First-principles data

We ran r2SCAN+rVV10 on NbSe [Pnma] and found that its net moment is 0.00 μB/atom.
We ran r2SCAN+rVV10 on B6S [Pmna] and found that its shear modulus is 150 GPa and its Young's modulus is 342 GPa.
When ScW2Ge [P42/n] is calculated with r2SCAN meta-GGA, the energy of formation is -0.06 eV/atom.
We ran r2SCAN meta-GGA on GeSi₃O₈ [Cc, monoclinic] and found that its calculated band gap is 5.56 eV.
When Ti₂V₃P₅ [R-3m, rhombohedral] is calculated with r2SCAN+rVV10, the density is 4.57 g/cm³, the energy above competing phases is 26 meV/atom, the cohesive energy is 5.30 eV/atom and the states at Fermi level is 0.39 per eV per atom.
When Hf₄VC₃As₂ [P-3m1, trigonal] is calculated with GGA-PBEsol, the bulk modulus is 197 GPa.
We ran r2SCAN+rVV10 on MgAlPO [P2] and found that its density is 2.68 g/cm³, its energy above competing phases is 101 meV/atom and its cohesive energy is 4.77 eV/atom.
We ran r2SCAN+rVV10 on GeMoO₅ [Pbcn, orthorhombic] and found that its energy of formation is -1.94 eV/atom.
When the (11-20) U₅Co₃Ni surface [P3m1, trigonal] is calculated with r2SCAN meta-GGA, the surface energy is 1.77 J/m2.
We ran r2SCAN meta-GGA on LiAgF₄ [C2/c, monoclinic] and found that its net moment is 0.00 μB/atom.
When CsSrSi₂NH₆F₂₂ [P1, triclinic] is calculated with r2SCAN meta-GGA, the calculated band gap is 4.76 eV.
When AlTiTaN₄ [P4₁22, tetragonal] is calculated with r2SCAN meta-GGA, the density is 6.76 g/cm³, the energy above competing phases is 100 meV/atom and the cohesive energy is 6.48 eV/atom.
We ran r2SCAN meta-GGA on Ta₂MoN [Pmn2₁, orthorhombic] and found that its calculated band gap is 0.00 eV.
We ran r2SCAN+rVV10 on SnSb2O7 [P21/c] and found that its volume is 11.6 Å³/atom.
We ran r2SCAN meta-GGA on Mn₂FeCo [P4mm, tetragonal] and found that its net moment is 0.00 μB/atom.
When Li2NiP4O12 [Pnma] is calculated with HSE06 hybrid DFT, the calculated band gap is 5.82 eV.
When VRu₂B [P6₃/mmc, hexagonal] is calculated with r2SCAN meta-GGA, the volume is 12.1 Å³/atom.
We ran the RPA on formation and cohesion (on r2SCAN's orbitals) on Ti₂NiB₃ [Cmcm, orthorhombic] and found that its cohesive energy by the RPA is 5.90 eV per atom.
When Nb₂FeCo [Cm, monoclinic] is calculated with r2SCAN meta-GGA (remark: the magnetic order is undecided), the largest atomic moment is 2.72 μB, the magnetisation is 0.53 T, the size of the spin polarisation at Fermi level is 5 % and the lead of parallel spins over the best other order is 2 meV per magnetic atom.
When Ga₂C [P-1, triclinic] is calculated with r2SCAN meta-GGA, the density is 5.25 g/cm³, the energy above competing phases is 33 meV/atom, the cohesive energy is 4.40 eV/atom and the states at Fermi level is 0.13 per eV per atom.
We ran r2SCAN meta-GGA on HfTiWAu [P4/nmm, tetragonal] and found that its energy above competing phases is 101 meV/atom and its states at Fermi level is 0.73 per eV per atom.
We ran optB86b-vdW on germanium selenide (GeSe) [P2₁/m, monoclinic] and found that its density is 5.35 g/cm³ and its energy above competing phases is 20 meV/atom. Experimentally, GeSe (orthorhombic, Pnma) has a density of 5.56 g/cm³.
We ran r2SCAN meta-GGA on Mo4C [P4/mmm] and found that its net moment is 0.00 μB/atom.
We ran r2SCAN+U on V4O7 [P-1] and found that its largest atomic moment is 1.43 μB, its magnetisation is 0.63 T and its lead of parallel spins over the best other order is 7 meV per magnetic atom.
When Mn3SnN [Cmcm] is calculated with r2SCAN meta-GGA, the density is 6.76 g/cm³, the energy above competing phases is 24 meV/atom, the cohesive energy is 3.85 eV/atom and the states at Fermi level is 0.25 per eV per atom.
We ran r2SCAN+rVV10 on AlZrMoS₅ [R3m, rhombohedral] and found that its net moment is 0.00 μB/atom.
We ran r2SCAN+rVV10 on Zn₂S₃ [P-6m2, hexagonal] and found that its density is 4.28 g/cm³, its energy above competing phases is 271 meV/atom and its cohesive energy is 3.03 eV/atom.
When CuCd₄O₅ [C2/c, monoclinic] is calculated with r2SCAN+U, the shear modulus is 50 GPa and the Young's modulus is 135 GPa.
When Th₃Mn₃Fe₈B₄ [P6/mmm, hexagonal] is calculated with r2SCAN meta-GGA (remark: the magnetic order is undecided), the net moment is 1.27 μB/atom.
When CuIn₂Ge₂N₅ [Cmc2₁, orthorhombic] is calculated with r2SCAN meta-GGA, the volume is 13.5 Å³/atom.
We ran r2SCAN meta-GGA on ZrGe₂N₄ [R-3m, rhombohedral] and found that its density is 5.68 g/cm³, its energy above competing phases is 104 meV/atom and its cohesive energy is 5.26 eV/atom.
When Lu₄O₅ [Cc, monoclinic] is calculated with r2SCAN meta-GGA, the density is 9.28 g/cm³, the energy above competing phases is 63 meV/atom and the cohesive energy is 7.01 eV/atom.